Calculated properties

MnCuCoAl in #216 | HSE12s | DOS within ~0.2 eV of E_F 0.215 states/eV per atom | spin polarization ratio near the Fermi energy 6.11 % | maximum atom-resolved spin moment 4.339 μB
NaLaTi2O6 in P4/mmm, +2% biaxial strain in the (100) plane | DFT (r2SCAN) | V/N 12.0 Å^3/atom
La4Ni3PtO10 in P-1, -2% biaxial strain in the (001) plane | SevenNet-l3i5 (machine-learned potential) | elastic strain energy 5.343 meV/atom | mean in-plane normal stress in the tension-positive convention -3.187 GPa
BaZn2Si in #194 | DFT (PBEsol) | isotropic aggregate V_S 1.895 km s⁻¹ | θ_D from elastic constants 223.6 K
MgWCo4Ga2 in P4/mmm | MACE-MPA-0 (machine-learned potential) | Hill shear modulus 60.35 GPa | Hill-averaged Young's modulus 161.5 GPa | c11 295.4 GPa | c12 56.36 GPa | c13 140.9 GPa | c33 229.0 GPa
AlAsO4 in Cmcm | DFT (PBEsol) (remark: doubtful) | reciprocal of the direction-averaged inverse hole effective mass 2.590 m_0
ZrTiCoIn in #99 | DFT (PBEsol) | density 7.643 g/cm³ | ⟨d_NN⟩ 2.677 Å | unit cell dimension a 3.070 Å | unit-cell parameter c 7.213 Å | mean Zr-site bond distance (CN = 13) 3.015 Å
titanium disulfide, two-dimensional crystal | DFT (r2SCAN) | in-plane ⟨Y_2D⟩ 85.52 N/m
Ti3Nb3Ir2 in #25 | hybrid DFT (HSE06) | minimum optical phonon frequency ω_min at the Γ point (imaginary modes negative) 121.5 cm⁻¹
In3GaS4Te2 in #8, 1.5 GPa | DFT (PBEsol) (remark: doubtful: the average over energy may be far from the value at the Fermi level itself, and can even change the other way) | DOS within ~0.2 eV of E_F 0.081 states/eV per atom
ZrMnGe in P-62m, spins parallel | MS-PBEl | magnetization M 0.92 μB per atom
Ta3ReS6Se2 in #44 | r2SCAN+D3(BJ) | DOS within ~0.4 eV of E_F 0.337 states/eV per atom
Mg3Cd3Se4Te2 in P3m1 | hybrid DFT (HSE06) | E_f -0.97 eV per atom
Hf2Pt2S3Se5 in #156 | r2SCAN+D3(BJ) | V/N 22.4 Å^3/atom
Pd2Fe3Ni2 in R3m | SevenNet-0 (machine-learned potential) | Hill shear modulus 39.03 GPa | Hill-averaged Young's modulus 105.6 GPa | c11 186.2 GPa | c12 82.17 GPa | c13 54.73 GPa | c33 349.7 GPa
Ga2B2N3As in P3m1 | r2SCAN+rVV10 | DOS within ~0.2 eV of E_F 0.219 states/eV per atom
LiPd2In in Fm-3m | PBEsol+DMFT | max. long-lived d moment (PM state) 0.013 μB | maximum instantaneous local moment of a d shell 0.621 μB | mass enhancement m*/m 1.013
MgAlNO in #26 | hybrid DFT (HSE06) | electron effective mass m* 0.31 m_0
Mg2GeO4 in Cmc21, on the lattice of Mg2SiO4 | revTPSS (remark: doubtful) | reciprocal of the direction-averaged inverse hole effective mass 1.280 m_0
TiMo15 in #221 | WC (remark: doubtful) | DOS within ~0.4 eV of E_F 0.542 states/eV per atom
NaUO4 in #166, +3.6% biaxial (0001) strain at constant perpendicular cell length | HSE12s | calculated band gap E_g 0.00 eV
Li2HgSnS2Se2 in #42 | QSGW | calculated band gap E_g 2.65 eV
Hf2ZrMoSe8 in C2/m | PBEsol+DMFT | max. long-lived d moment (PM state) 1.204 μB | maximum instantaneous local moment of a d shell 2.125 μB | mass enhancement m*/m 1.665
L12 niobium trialuminide | DFT (r2SCAN) | DOS within ~0.2 eV of E_F 0.501 states/eV per atom | mean Fermi speed 5.574 10⁵ m/s | Hill shear modulus 77.75 GPa | Hill-averaged Young's modulus 195.5 GPa | c11 199.5 GPa | c12 101.4 GPa
Na2HgSiS3Se in #8 | DFT (LDA) (remark: doubtful: it includes the strain energy of another functional's geometry) | E_f -0.81 eV per atom
MoCoGe in #62, 6 GPa | vdW-DF-C09 | DOS within ~0.4 eV of E_F 0.889 states/eV per atom
CdHg2ZnTe4 in #82 | hybrid DFT (HSE06) | E_f -0.43 eV per atom
Cd3SbI3 in #6 | DFT (PBEsol) | calculated band gap E_g 0.72 eV
Ga8TeSe4S3 in #156, 1 GPa | r2SCAN+D3(BJ) | calculated band gap E_g 0.70 eV
MnAu6Ag2 in C2/m, +1.2% biaxial strain in the (100) plane | DFT (r2SCAN) | calculated band gap E_g 0.00 eV
tin(II) bromide in #62, +1.5% axial strain in the [001] direction | r2SCAN+rVV10 | V/N 31.4 Å^3/atom
ReCo3 in #194 | hybrid DFT (HSE06) (remark: doubtful; without LO-TO splitting) | highest Γ-point phonon frequency 309 cm⁻¹